Within DFT-PBEsol, a neutral Mn vacancy (site 2 of 2) in CoIrMn<sub>6</sub> (P-6m2) (24-atom supercell, referenced to the pure elements) is found to have an E<sub>f</sub> of 2.90 eV.